First-principles data

Hg3MoN4 in Pmn21
functional: r²SCAN
E_form: 0.52 eV/atom

Na2HfCl4Br2 in I4/m
functional: GGA-PBEsol
remark: doubtful
average electron effective mass: 2.67 m0

Sn5C3 in I-42m
functional: HSE06
calculated bandgap energy: 0.00 eV

rhodium bromide (RhBr3) in C2/m, pressurized to 1 GPa
functional: LDA
lowest q = 0 optical phonon frequency ν_opt (minus sign if imaginary): 74.08 cm⁻¹

NbIrCo2 in P4/mmm
functional: N12
K0: 275 GPa

Mg8SeSTe6 in Pm
functional: optB86b-vdW
remark: doubtful: it includes the strain energy of another functional's geometry
E_form: -1.00 eV/atom

In2Al3N5 in I-4m2
functional: HSE06
calculated direct band gap: 2.638 eV

Ta5Pt in C2/m
functional: LDA
calculated bandgap energy: 0.00 eV

Lu4C2SSe in P-6m2
functional: HSE12
mean atomic volume: 18.3 Å3/atom

BCT-zinc monoxide, [001] axis strained by +2.4%, remaining dimensions unchanged
functional: B1WC
calculated bandgap energy: 2.19 eV
observed: unstrained ZnO (hexagonal): band gap 3.3 eV (298 K, direct, approximate)

RbCsMgBrCl3 in I4mm, +2% biaxial strain in the (001) plane
functional: PET-OMAD-S (machine-learned potential)
mean atomic volume: 31.3 Å3/atom

NbMoGe2Si2 in Amm2
functional: HSE06
E_form: -0.35 eV/atom

Cd3HgZn2Te6 in Cm, +3% (100) biaxial strain
functional: PET-MAD-S 1.6 (machine-learned potential)
strain energy: 7.689 meV atom⁻¹
mean biaxial stress (tension positive): 1.224 GPa

Cu3Ni in Pmm2
functional: GGA-PBEsol
mean atomic volume: 11.0 Å3/atom

magnesium metasilicate ilmenite, uniaxial [1-100] strain of -0.75%
functional: TASK
calculated direct band gap: 8.995 eV
observed: unstrained MgSiO3 (enstatite, Pbca): band gap 8.8 eV (300 K, normal-incidence specular reflectance)

NbMoRh2Pt2Zn2 in C222
functional: GGA-PBEsol
calculated bandgap energy: 0.00 eV